DFT results

compound & space group & method & bulk modulus [GPa] \\
\hline
tetragonal CuCdIn$_4$ & P4/mcc & r2SCAN+rVV10 & 60 \\
CaCu3Ga2Sb2O12 & Pn-3 & r2SCAN & 208 \\
monoclinic Hg$_3$SeS$_2$ & Cc & r2SCAN+rVV10 & 59 \\
orthorhombic Bi$_2$MoO$_6$ & Pca2$_1$ & r2SCAN & 45 \\